Calculated properties

1. MnFeF6 (space group P2_1/c): a test of r2SCAN+U's magnetic order (no splitting calculated) (remark: not an altermagnet) mean AM spin splitting at the HSE06 level 0.000 eV
2. CeAgSe2 (space group I4_1md): a test of r2SCAN's magnetic order (no splitting calculated) (remark: not an altermagnet, but too close in energy to one to be ranked) mean AM spin splitting at the HSE06 level 0.000 eV